First-principles data

DFT-PBEsol gives Ba3SrTe4 [Pm-3m, #221] (remark: without LO-TO splitting) a top optical phonon of 111 cm-1.
DFT-PBEsol gives cubic AlLaO3 [Pm-3m, #221] (+2% (111) biaxial strain, out-of-plane dimension fixed) (remark: without LO-TO splitting) a top optical phonon of 626 cm-1.
DFT-PBEsol predicts that K2CuBiBr6 [Fm-3m] has a volume of 32.7 Å³/atom.
PBEsol+D3(BJ)-ATM predicts that SeZn [P4/nmm, #129] (biaxially strained by +1.5% in the (001) plane) has a lowest optical phonon at the zone centre (negative if imaginary) of 75.96 cm⁻¹.
DFT-PBE predicts that F6LaY [P2/m, #10] has a density of 4.291 g/cm³, a lattice constant a of 4.532 Å and a β of the conventional cell of 90.31 °.
DFT-PBE predicts that SnGeSi8 [R3m] (+0.75% biaxial strain in the (0001) plane) (remark: doubtful: the gap is so narrow that the bands may be crossed or inverted) has a computed band gap of 0.11 eV.
SCAN gives alpha-O4Sr2V [I4/mmm, #139] (biaxially strained by -0.75% in the (110) plane) a density of states within about 0.2 eV of the Fermi level of 0.286 states/eV per atom, a spin polarisation near the Fermi level of 96.74 % and a largest spin moment on one atom of 0.986 μB.
DFT-PBE predicts that Pb2BiNbO6 [P4/mmm] (remark: doubtful: it includes the strain energy of another functional's geometry) has an energy of formation of -1.40 eV/atom.
DFT (LDA) gives CaZnO2 [P3m1] a static permittivity of 9.3.
DFT (r2SCAN) predicts that Cd2Co3Cu3N2 [P-4m2, #115] (biaxially strained by +2.4% in the (001) plane) (remark: doubtful) has an energy relative to the unstrained cell of 11.49 meV/atom and a mean in-plane stress, positive in tension of 6.319 GPa.
DFT (r2SCAN) gives GaInSb2 [P3m1] (remark: doubtful) a density of states within about 0.2 eV of the Fermi level of 0.009 states/eV per atom.
DFT-PBEsol gives HfO8TiZr2 [P-42m, #111] (-1.5% [001] uniaxial strain) (remark: doubtful) a hole mass (harmonic mean over directions) of 2.242 m_e.